Simulation summary

[DD-RSH-CAM] 4H-SiC, P_Si, Wyckoff 2a site, 4-fold coordinated by C, mean neighbour distance 1.88 Å (remark: this method missed its lab check): maximum stable charge state = 1 e, q_min (lowest stable charge state) = 0.00 e